r2SCAN+rVV10 predicts that the etch step (*N)Si(OH)3 + H2O(g) + H2O(g) → *NH + H2O(g) + Si(OH)4(g) (H2O breaking the last Si-N back bond, with a second H2O as the proton's relay; once the site has reacted with 2 H2O; the site also has a dative bond to *NH2) on β-Si3N4(10-10) surface with 4.5 NH2 groups and 4.5 NH groups per nm² (in-plane cell area of 1.32 nm²) (remark: this method missed its lab check on barriers; a barrierless path may exist; a higher saddle may lie on the way; a lower path may exist) has an activation energy from the adsorbed state of 1.16 eV, a relative TS energy (separated reactants = 0) of -0.25 eV, an energy barrier for the reverse reaction, starting from an intermediate of 1.90 eV and an overall activation energy (maximum energy rise from any state to any later state, desorption included) of 1.91 eV.
RPBE//r2SCAN+rVV10 predicts that the etch step *Ge + *OH + HBr(g) → *Ge-Br + H2O(g) (HBr turning OH into H2O; once the site has reacted with 1 HBr) on bare rutile GeO2(110) (1.07 nm² cell) (remark: not checked against measurements; sensitive to the slab's thickness) has an activation energy from the adsorbed state of 0.14 eV, a relative TS energy (separated reactants = 0) of 0.22 eV and an activation energy of the reverse reaction starting from the adsorbed products of 0.18 eV.
HSE06-D3(BJ)//r2SCAN+rVV10 gives the reaction O-H* + Si3H8 → O-SiH2(SiH3)* + SiH4 (first ligand exchange) on hydroxylated α-Al2O3(0001), with 15.3 bridging OH per nm² (1.37 nm² cell) (remark: r2SCAN+rVV10 missed its lab check on barriers) a forward barrier, largest rise from a minimum to a saddle point of 1.49 eV, a relative energy of the TS (separated reactants = 0) of 0.79 eV, a ΔE‡_rev, largest minimum-to-saddle increase of 0.73 eV and an overall activation energy (maximum energy increase from any state to any later state, including desorption) of 1.49 eV.
r2SCAN+rVV10 predicts that the reaction C2H2(g) → C2H2* (addition to dangling bonds; one C atom bonds to each site) at two neighbouring rebonded atoms at a step's foot (bare Si and bare Si) on clean Si(001)-(2×1) surface with rebonded SB step edges (surface supercell of 4.73 nm²) (remark: this method missed its lab check on barriers; a barrierless path may exist; a higher saddle may lie on the way; a lower path may exist; a structure isn't fully relaxed; the saddle may be that of another motion; the steps were kept buckled, though a level form with spins is lower in some methods; the surface has already gained unpaired spins) has an activation energy from the adsorbed state of 2.31 eV.